{"compound": "monoclinic GeSi₂", "space_group": "No. 12", "system": "-1.5% uniaxial strain along [100]", "method": "HSE06@PBE", "calculated bandgap energy [eV]": 0.87}
{"compound": "tetragonal Sn₂O", "space_group": "No. 141", "method": "PBE+D3(BJ)", "calculated bandgap energy [eV]": 0.00}